According to r²SCAN+rVV10, Nb5TlPb2Te2 (P4/mmm) has an atomic volume of 23.6 Å³ per atom. According to DFT (r2SCAN), WFe₂B₂ (Cmmm) has a heat of formation of -0.15 eV atom⁻¹. According to r²SCAN+rVV10, Na₂Te₂ (P6₃/mmc) has an atomic volume of 31.4 Å³ per atom. According to DFT (r2SCAN), Sr₄La₅C₁₈ (P4/mmm) has a minimum directional plasma frequency of 3.00 eV, a largest principal plasma frequency of 4.58 eV, a plasma frequency ω_p along a of 3.00 eV, a plasma frequency for light polarized along b of 3.00 eV, a ħω_p,c of 4.58 eV and a root mean square Fermi velocity of 5.77 10⁵ m/s. At the r²SCAN with independent particles and G0W0's gap, at 589 nm level, In₃O₃F₂ (C2/m) (gap: G0W0, wavelength: 589, thickness: 500) shows a refractive index n at 589 nm (below the direct band gap) of 1.78 and a Δn at 589 nm (for hν < direct E_g) of 0.035. At the DFT (r2SCAN) level, NaZnBiSb (I4/mmm) shows a heat of formation of -0.20 eV atom⁻¹. At the DFT (r2SCAN) level, MoAlB MAB phase (spin-orbit: if heavy) shows an electrical resistivity due to phonon scattering at 300 K along the least resistive direction of 12.08 uOhm cm, a resistivity anisotropy ρ_max/ρ_min of 6.47, a phonon-limited resistivity at 77 K from the Ziman formula (r2SCAN, including any spin-orbit correction) of 1.80 uOhm cm, a temperature coefficient of the phonon-limited resistivity at 300 K (r2SCAN, with any spin-orbit correction) of 0.439 % per K, a τ_Drude (300 K, r2SCAN, SOC-corrected where applicable) of 23.1 fs and a plasma energy ħω_p calculated with r2SCAN, including any SOC shift of 3.14 eV. According to DFT (LDA), La2PbN (P4/nmm) has a crystallographic density D_x of 7.95 g cm⁻³, an E_hull (compound itself excluded from the hull) of 44 meV per atom and a Fermi-level density of states of 0.81 per eV per atom. At the r²SCAN+U level, CuPd₃O₄ (Pnnm) shows a bulk elastic modulus of 176 GPa. At the r²SCAN+rVV10 level, Th₂SBr₂ (R3̄m) shows a width of the spectral range with hyperbolic behavior of 0.78 eV, a C*_ab of 17, a CIELAB L* of 65, a color coordinate a* of 17, a yellowness (b*) of 3 and a minimum plasma energy over polarizations of 0.27 eV. At the Meep, on r²SCAN with the gap of G₀W₀@r²SCAN level, Ba2RuH6 (Fm-3m) (gap: G0W0, wavelength: 193, period: 100, width: 30, height: 150) shows a wire-grid PER at 193 nm of 36.6 dB and a TM transmittance of the wire-grid polarizer at 193 nm of 24 %. At the r²SCAN+rVV10 level, a LiMg₂SbP(110) slab (Cmcm) shows an E_vac − E_F of 3.58 eV. At the DFT (r2SCAN) level, Ho₃MgBi₅ (P6₃/mcm) shows a width of the spectral range with hyperbolic behavior of 0.00 eV, a C*_ab of 2, a CIELAB L* of 78, a color coordinate a* of 2, a yellowness (b*) of 2 and a minimum plasma energy over polarizations of 2.45 eV. According to Boltzmann equation in PET-MAD, on a structure that the potential relaxed and DFT didn't, NaAuAl₂Se₄ (I4₁/acd) (temperature: 300) has an average lattice thermal conductivity at 300 K from the Boltzmann transport equation with a machine-learned potential of 0.52 W m-1 K-1, a lattice thermal conductivity (LTC) along the highest-LTC direction, MLFF-based BTE, 300 K of 0.54 W m-1 K-1, a Boltzmann-transport lattice thermal conductivity κ_l along the poorest-conducting direction at 300 K from a machine-learned force field of 0.52 W m-1 K-1, a κ_L anisotropy (max/min) at 300 K from the phonon BTE with an ML potential of 1.05, an orientation-averaged phonon thermal conductivity at 300 K excluding phonon-isotope scattering (BTE with MLIP force constants) of 0.53 W m-1 K-1 and a mode-averaged relative phonon linewidth ⟨Γ/ω⟩ (MLFF + BTE, 300 K) of 4.74 %. At the Meep, on r²SCAN level, CoRu₃Ga₄ (Im3̄m) shows a wire-grid PER at 365 nm of 24.7 dB and a TM transmittance of the wire-grid polarizer at 365 nm of 65 %. At the DFT (r2SCAN) level, Fe₂Co₃Al (I4/mmm) shows a G of 122 GPa and an E-modulus of 306 GPa.